Q: What does DFT-r2SCAN give for IrPaBa<sub>2</sub>O<sub>6</sub> (Fm-3m)?
A: The electrons per atom (filled shells, Ir 5d) is 7.0, the band centre from the valence band top (filled shells, Ir 5d) is -2.57 eV, the electrons per atom (filled shells, O 2p) is 4.8 and the band centre from the valence band top (filled shells, O 2p) is -4.22 eV.

Q: What does DFT-r2SCAN give for CrSbS<sub>2</sub> (R-3m)?
A: The volume is 21.0 Å³/atom.